At the GAM level, Cu1 Ni3 Pt4 (P4/mmm) (uniaxial strain ε = +3% along [001]) shows a N(E) within ~0.2 eV of EF of 1.374 states/eV per atom, an electron spin polarization in an energy window around EF of -69.84 %, a maximum site-projected spin moment of 0.898 Bohr magnetons, a strain energy Es of 3.840 meV per atom and a tension-positive uniaxial stress of 3.013 GPa.
At the GGA-PBEsol level, In1 Mn3 Pd4 (I4/mmm) (4 GPa) (remark: not the ground state) shows a N(E) within ~0.2 eV of EF of 0.477 states/eV per atom, an electron spin polarization in an energy window around EF of -34.21 %, a maximum site-projected spin moment of 3.830 Bohr magnetons, a MAE (positive for easy axis) of -0.078 meV per atom, a uniaxial magnetocrystalline anisotropy constant Ku (positive for easy axis) of -0.852 MJ/m³ and an orbital magnetic moment of the most magnetic element of 0.012 Bohr magnetons.
At the SCAN+rVV10 level, C3 Nb1 Ta5 (P31m) (at the lattice parameters of Hf₅NbC₃) shows a N(E) within ~0.2 eV of EF of 0.274 states/eV per atom.
At the r²SCAN+SOC level, NbTa4PtAl2 (Pm) (remark: doubtful) shows a N(E) within ~0.2 eV of EF of 0.560 states/eV per atom.
At the GGA-PBEsol level, Al2 Nd1 Ni1 (Cmcm) (uniaxial strain ε = -1% along [001]) (remark: doubtful: the run may have ended in a false, metastable or unconverged electronic or spin state) shows a N(E) within ~0.2 eV of EF of 2.164 states/eV per atom, an electron spin polarization in an energy window around EF of 71.14 % and a maximum site-projected spin moment of 3.112 Bohr magnetons.
According to r²SCAN, C1 N1 Ta1 V1 (R-3m) has a N(E) within ~0.2 eV of EF of 0.379 states/eV per atom.
According to WC, Hf3ZrC2 (Pm) (-2% uniaxial strain along [010]) has a N(E) within ~0.2 eV of EF of 0.508 states/eV per atom.
According to DFT-LDA, Al1 Sb1 (R-3m) (2 GPa) has a N(E) within ~0.2 eV of EF of 0.501 states/eV per atom and an average Fermi velocity of 13.73 10⁵ m/s.